Simulation summary

PBEsol at r2SCAN's lattice predicts that a pair made of a substitutional Al atom and the C self-interstitial in diamond (carbon) (charge -2, Cs symmetry, local vibrational mode: the highest of 5 found about its light atoms, mainly a stretch of C-C) (remark: the defect has a further local mode, which wasn't calculated) has a mode frequency (harmonic) of 1821 cm^-1.
RPBE on rescaled r2SCAN geometries gives the B interstitial in ruthenium dioxide [P4_2/mnm, no. 136] (B2H6 and H2 partial pressures of 1 bar each, compound formation neglected) (remark: not checked against measurements; run without spin, though r2SCAN would give the crystal moments; beyond the dilute limit, so only a formal value) a base-10 logarithm of the solid solubility of boron at 100 °C in atoms per matrix atom of 27.6, a base-10 logarithm of the solid solubility of boron at 400 °C in atoms per matrix atom of 17.4 and a base-10 logarithm of the solid solubility of boron at 800 °C in atoms per matrix atom of 12.7.
DFT (r2SCAN) gives a Zn atom (bonded to 3 O; to 4 O without the defect; 2.24 Å from the defect) at an O vacancy (charge 0; the missing O was bonded to 1 Ga and 2 Zn; nearest metals Ga at 1.5 Å, Zn at 1.7 Å, Zn at 2.2 Å, Zn at 3.1 Å and Zn at 3.2 Å) in amorphous In-Ga-Zn oxide (In:Ga:Zn = 1:1:4) (remark: not checked against measurements; a learned potential made the glass; with the core hole its sign may differ) a ΔEB(Zn 1s, initial state) with respect to the pristine-film Zn average of 0.84 eV and a change in the atom's initial-state Zn 1s binding energy on introducing the defect of 0.71 eV.
r2SCAN+rVV10 predicts that a C atom (bonded to 3 H and Al; one of 3 alike) of intact adsorbed AlMe3 on amorphous Si2N2O terminated with 1.7 NH2, 3.4 OH and 3.4 NH per nm² (areal coverage of 0.85 per square nanometer) (remark: one small patch, and a learned potential made the glass; the surface is metastable, as it has a lower form) has a shortest C-H bond distance of 1.09 Å, a largest bond length d(C–H) of 1.10 Å, a d(C–Al) of 1.98 Å and a height h above the top non-H atom of the adsorbate-free slab of 0.7 Å.
r2SCAN-D4/SMD//B3LYP-D4 gives the wet-etch step in which HF in water breaks the Sc-N bond of the ScN cluster model ScF2(H2O)-NHSc(OH)2(H2O) (1 M etchant, 3 more waters treated explicitly, bond from the metal to the incoming group forms first) (remark: this method missed its lab check; the change with temperature is unreliable; the metal has fewer neighbors than in many solids, so may react far more easily than its film; the metal may hold too few waters; ωB97M-V's barriers on metals are below measured ones; forms with a further bridge, which can be much lower, were left out) a log10 of the Eyring rate constant per bond (s⁻¹) at 80 °C and 1 M etchant of 6.4.
r2SCAN+rVV10 predicts that the reaction Ge-Se + HBr → Ge-Br + H-Se of one molecule with one Ge-Se bond in a-GeSe2 (at one 2.51 Å bond picked as typical, with the attacked Ge bonded to 3 Se and 1 Ge, and the leaving Se to 3 Ge at angles of 105° and 111° to the bond, at the transition state) (remark: a learned potential made the glass; the highest of 2 saddles; a higher saddle may lie on the way) has a Bader charge on Ge at the site of attack of 0.84 e, an AIM charge on the departing selenium atom of -0.41 e, a net Bader charge on the reacting molecule's Br of -0.45 e and a net atomic charge of the transferred H from Bader analysis of 0.10 e.
hybrid DFT (HSE06) gives a pair made of O-site Cl and Zr-site La in monoclinic zirconia [P2_1/c, no. 14] (charge +1, spin 1/2, on the O site with 3 Zr at a mean 2.09 Å, about C1 symmetry, nucleus: Zr with 6 O at 2.03 to 2.32 Å and 1 Cl at 2.49 Å, 2.32 Å from the atom with the most spin) (remark: this charge is never the stable one; the isotropic part is numerically unsure by about 3 MHz; the isotropic part lacks core polarization) a ⁹¹Zr principal hyperfine coupling constant of smallest magnitude of 6.98 MHz, a zirconium-91 principal hyperfine coupling (intermediate in magnitude) of 7.77 MHz and a largest-magnitude principal value of the ⁹¹Zr hyperfine tensor of 8.25 MHz.
HSE06 on r2SCAN geometries gives Be on Al's site at the Al core of the perfect 60° dislocation in AlAs [F-43m] (Burgers vector 1/2⟨110⟩, line along ⟨110⟩, glide plane (111), core structure: glide set, with a 5/7 ring and a single period, one defect per 16.1 Å of line) (remark: not checked against measurements; includes the potential of a charged line, which depends on the cell) a charge transition level ε(+1/-1) at the dislocation core, relative to the bulk VBM of 0.82 eV.
DD-RSH-CAM predicts that the Mn interstitial in tetragonal barium titanate (remark: the perfect host is probably unstable at 0 K) has a minimum Mn–O interatomic distance in charge state +3 of 1.85 Å, a minimum Mn–O interatomic distance in charge state +2 of 1.99 Å and a minimum Mn–O interatomic distance in charge state +1 of 1.98 Å.
r2SCAN ΔSCF on r2SCAN+rVV10 geometries predicts that an O atom (in C11H10Co2O5; bonded to C, and to 3 Mo of the surface) of the adsorbed product of the step CCTBA → CO* + C11H10Co2O5* (CCTBA dissociates at its Co-C bond) on bare Mo(110) (coverage 0.89 per nm²) (remark: not checked against measurements; the product may have lower forms) has a ΔEB(O 1s) + Φ(adsorbate-free surface), relative to gaseous Co2(CO)6(HC≡CtBu), O bonded to C of -2.99 eV, an initial-state part of the O 1s shift (relative to O bonded to C in gaseous CCTBA, after adding the adsorbate-free surface's work function) of 0.18 eV and a final-state (screening) part of the O 1s shift (relative to O bonded to C in gaseous CCTBA, after adding the adsorbate-free surface's work function) of -3.17 eV.
DD-RSH-CAM predicts that Al-site K in GaAlSb2 [P-4m2, no. 115] (ordered phase of the alloy) (remark: spin-orbit coupling matters here, and is left out; may be too deep) has a (0/-) charge transition level above the VBM of 0.35 eV, a (0/-) charge transition level below the CBM of 0.81 eV, a (-/2-) charge transition level above the VBM of 0.59 eV and a (-/2-) charge transition level below the CBM of 0.57 eV.
LAK on r2SCAN geometries predicts that cubic ZnS (F-43m) with Al at 6.25% of the Zn positions and a dopant density of 1.6 × 10²¹ /cm³ (periodic neutral impurities, r2SCAN lattice of the undoped host, spin-orbit coupling neglected) (remark: not checked against measurements) has a Fermi velocity relative to that of the undoped band, corrected for supercell zone folding of 0.96, an unfolded spectral weight at the Fermi level of 94 %, a projection of the band onto Al atoms at the Fermi surface of 5.0 % and a projection of the pristine host band onto the atom the dopant replaces, at the Fermi surface of 3.0 %.